Computed values

At the RPBE level, an ordered alloy with As on 1 of 8 P sites in InP (space group F-43m) (neutral In8P7As cell of symmetry F-43m, in tension along [111], other stresses relaxed) shows a true tensile stress (at 1% tensile strain) of 0.94 GPa, a true tensile stress (at 2.5% tensile strain) of 2.29 GPa, a true tensile stress (at 5% tensile strain) of 4.40 GPa, a true tensile stress (at 7.5% tensile strain) of 6.25 GPa, a true tensile stress (at 10% tensile strain) of 7.74 GPa and a true tensile stress (at 12.5% tensile strain) of 8.71 GPa.

According to r2SCAN, an ordered alloy with tellurium at a site fraction x = 1/16 on the copper sublattice of copper (space group Fm-3m) (neutral Im-3m Cu15Te cell, [110] uniaxial tensile loading, all other stresses relaxed to zero) has a true tensile stress (at 1% tensile strain) of 1.04 GPa, a true tensile stress (at 2.5% tensile strain) of 2.33 GPa, a true tensile stress (at 5% tensile strain) of 3.39 GPa, a true tensile stress (at 6.2% tensile strain) of 3.57 GPa, a true tensile stress (at 7.5% tensile strain) of 3.65 GPa and a true tensile stress (at 8.8% tensile strain) of 3.64 GPa.

At the PBEsol level, zirconium nitride (space group Fm-3m) (stretched along [111], otherwise unconstrained) (remark: past the first instability in r2SCAN) shows a true tensile stress (at 20% tensile strain) of 61.2 GPa, a true tensile stress (at 22.5% tensile strain) of 67.4 GPa, a true tensile stress (at 25% tensile strain) of 73.0 GPa, a true tensile stress (at 27.5% tensile strain) of 77.9 GPa, a true tensile stress (at 30% tensile strain) of 82.2 GPa and a true tensile stress (at 32.5% tensile strain) of 86.0 GPa.

At the RPBE level, ruthenium monosilicide (space group Pm-3m) (uniaxial strain εzz, z ⊥ (111), εxx = εyy = εxy = 0) (remark: past the first instability in r2SCAN) shows a true tensile stress (at 27% tensile strain) of 29.6 GPa, a true tensile stress (at 30% tensile strain) of 29.8 GPa, a true tensile stress (at 33% tensile strain) of 30.0 GPa, a true tensile stress (at 36% tensile strain) of 30.2 GPa, a true tensile stress (at 39% tensile strain) of 30.3 GPa and a true tensile stress (at 42% tensile strain) of 30.4 GPa.

According to r2SCAN, an ordered alloy with sulfur at a site fraction x = 1/16 on the molybdenum sublattice of molybdenum (space group Im-3m) (charge-neutral Mo15S cell with P4mm symmetry, under [100] uniaxial tensile stress, remaining stresses zero) (remark: the cell distorts with no load, and only one orientation of that was followed) has a true tensile stress (at 15% tensile strain) of 21.1 GPa, a true tensile stress (at 17.5% tensile strain) of 21.0 GPa and a true tensile stress (at 20% tensile strain) of 20.4 GPa.

According to RPBE, scandium trialuminide (space group Pm-3m) (L1₂ structure, superimposed hydrostatic pressure of 4 GPa, [111] tension, other stresses relaxed, stress and strain relative to the pressurized cell) has a true tensile stress (at 1% tensile strain) of 1.90 GPa, a true tensile stress (at 2.5% tensile strain) of 4.46 GPa, a true tensile stress (at 5% tensile strain) of 8.05 GPa, a true tensile stress (at 7.5% tensile strain) of 10.9 GPa, a true tensile stress (at 10% tensile strain) of 13.3 GPa and a true tensile stress (at 12.5% tensile strain) of 15.2 GPa.

According to RPBE, an ordered alloy with gallium at a site fraction x = 1/16 on the ruthenium sublattice of ruthenium (space group P6_3/mmc) (charge-neutral Ru15Ga cell with P-6m2 symmetry, under [0001] uniaxial tensile stress, remaining stresses zero) has a true tensile stress (at 1% tensile strain) of 4.23 GPa, a true tensile stress (at 2.5% tensile strain) of 10.1 GPa, a true tensile stress (at 5% tensile strain) of 18.5 GPa, a true tensile stress (at 7.5% tensile strain) of 24.8 GPa, a true tensile stress (at 10% tensile strain) of 28.1 GPa and a true tensile stress (at 12.5% tensile strain) of 28.5 GPa.